Simulation summary

| crystal | case | theory | remark | lattice constant a [Å] | lattice constant b [Å] | lattice constant c [Å] |
|---|---|---|---|---|---|---|
| polar orthorhombic (Pca21) HfO2 with Sn on 12.5% of the cation sites | stress-free, one quasi-random Hf28Sn4O64 cell | DFT-LDA | not checked against measurements | 5.190 | 4.976 | 5.005 |